At the transition-state theory on r²SCAN+rVV10 level, the reaction OH* + Hhfac → hfac* + H2O (Hhfac = hexafluoroacetylacetone (enol)) on amorphous HfO2 film surface with an areal OH density of 6.7/nm² (surface cell area 1.19 nm², p = 10 Pa) (remark: not checked against measurements; one patch of a glass that a learned potential made; other bonds change too; with estimated vibrations) shows a k_B T² d ln k_des/dT for the gaseous product at 250 °C of 1.85 eV, a log10 of the attempt frequency for desorption of the volatile product in s⁻¹ at 250 °C of 15.2 and a log10(k_des/s⁻¹) of the gaseous product at 250 °C of -2.6.
At the PBEsol ΔSCF on r²SCAN geometries level, S on As's site in CuAu-I ordered InGaAs2 [P-4m2] (In and Ga in alternate (001) planes (the real alloy is mostly random), charge +1, atom: Ga with 3 As at 2.46 Å and 1 S at 2.52 Å, 2.5 Å from the defect) (remark: such values missed their lab check, which had only other elements; one k-point can split like atoms by about 0.3 eV) shows a Ga 2p binding energy shift with respect to the pristine bulk of 0.50 eV.
According to DD-PBE0 on HSE06 geometries, C on N's site next to interstitial H in β-Si3N4 [P63/m] (charge -1, spin 1/2, on the N site with 3 Si at a mean 1.74 Å, about Cs symmetry, nucleus: Si with 4 N at 1.70 to 1.73 Å, 3.12 Å from the atom with the most spin) (remark: this charge is never the stable one) has a N↑ − N↓ in the atom's Voronoi cell of 0.031 electrons.
According to ωB97M-V//ωB97X-D3(BJ), gaseous GaH3(NCMe) (name: (acetonitrile)trihydridogallium) has a ΔE_relax (cation, neutral geometry → cation geometry) of -1.02 eV.